Calculated properties

HSE06 predicts that a Co<sub>Al</sub> center in w-aluminium nitride (charge 0, spin 2, about Cs symmetry, nucleus: Al with 4 N at 1.89 to 1.91 Å, 3.06 Å from the atom with the most spin) (remark: the isotropic part lacks core polarization) has an isotropic ²⁷Al HFCC of 3.22 MHz and a ²⁷Al dipolar hyperfine coupling b (A<sub>∥</sub> = a<sub>iso</sub> + 2b) of 0.86 MHz. PBEsol on HSE06 geometries predicts that an Ir<sub>Al</sub> center in alpha-aluminum(III) oxide (R-3c, rhombohedral) (charge -3, spin 1/2, about C1 symmetry, nucleus: Al with 6 O at 1.89 to 2.08 Å, 2.56 Å from the atom with the most spin) (remark: this charge is never the stable one; the isotropic part lacks core polarization) has an isotropic ²⁷Al HFCC of 29.3 MHz and a ²⁷Al dipolar hyperfine coupling b (A<sub>∥</sub> = a<sub>iso</sub> + 2b) of 3.88 MHz.